Compound	Space group	System	Method	Result	measured
rock-salt lithium chloride	Fm3̄m, no. 225	-	DFT (PBEsol)	lattice parameter along the a axis 5.063 Å; crystal density 2.169 g/cm3; average nearest-neighbor distance 2.532 Å; mean nearest-neighbour (NN) distance of chlorine for a coordination number of 6 2.532 Å	a = 5.13 Å (rock-salt (B1), 298 K), density = 2.075 g/cm³ (298 K)
3C-silicon carbide	-	-3.6% biaxial strain in the (001) plane, other dimensions held	GFN1-xTB (tight binding)	electron effective mass m* 0.42 mₑ	unstrained SiC (zincblende, F-43m): electron mass = 0.31 m_e
Al1 In1 P2	P4̄m2, no. 115	-	DFT (PBEsol)	lattice parameter along the a axis 4.008 Å; c-axis length 5.665 Å; crystal density 3.718 g/cm3; average nearest-neighbor distance 2.420 Å; shortest bond length from P to its first coordination sphere 2.384 Å; maximum first-shell bond length around phosphorus 2.528 Å	-
Ca1 Ga1	Cmcm, no. 63	on the lattice of CaSi	DFT (PBEsol)	electronic DOS in a window of about ±0.2 eV centered on the Fermi energy 0.694 states/eV per atom; Fermi-surface average of vF 3.950 10⁵ m/s; unscreened plasma energy averaged over polarisation directions 4.080 eV; ⟨ρλ⟩ (orientational average) 14.31 10⁻¹⁶ Ω m²	-